Calculated properties

r²SCAN + T-matrix and Boltzmann transport gives interstitial B in 4H-SiC (space group P63mc) (4H polytype, charge +1, no free-carrier scattering, averaged over directions) (remark: this method missed its lab check on dopants that give free carriers; the defect's scattering is probably a little low) a defect concentration giving ΔκL/κL,0 = −10% at 300 K of 1e+19 per cm³ and a defect concentration giving ΔκL/κL,0 = −50% at 300 K of 2.5e+20 per cm³.